Hf3Te2Se (space group R32, rhombohedral) by HISS => calculated bandgap energy 0.0 eV
HgZnTe2 (space group P-4m2), -1.5% biaxial strain in the (001) plane by SOGGA11-X => calculated bandgap energy 2.5 eV
ordered MgSe0.5Te0.5 (space group I-42d, tetragonal) by HSE06 => calculated bandgap energy 3.2 eV
SrPtAs2O8 (space group C2/m, monoclinic) by TPSSh => calculated bandgap energy 2.7 eV
ReAlGe (space group P4/nmm) by M05-2X => calculated bandgap energy 3.5 eV
RbKPtF6 (space group P312, trigonal) by r2SCAN+SOC => calculated bandgap energy 3.1 eV
Cs2GeF2Cl4 (space group I4/mmm, tetragonal) by TASK => calculated bandgap energy 4.4 eV
Zr2C (space group P-3m1, trigonal) by HSEsol => calculated bandgap energy 0.0 eV
Al5As2P3 (space group R3m) by DD-r2SCANH => calculated bandgap energy 2.3 eV
BaAu2BAs (space group I4mm), on the lattice of BaIr2BAs by HSE06 => calculated bandgap energy 0.0 eV
Nb5Fe (space group P4/mmm), +0.8% biaxial strain in the (001) plane by HSE06 => calculated bandgap energy 0.0 eV
LiIrS2 (space group P-3m1, trigonal) by TASK => calculated bandgap energy 1.7 eV